Meep, on r2SCAN run on Ag2Ru3Te7 in Pmn21, gap: HSE06, wavelength: 438, period: 120, width: 36, height: 180 finished: WGP ER (λ = 438 nm) = 60.3 dB, 438 nm transmittance as a wire-grid polarizer = 58 %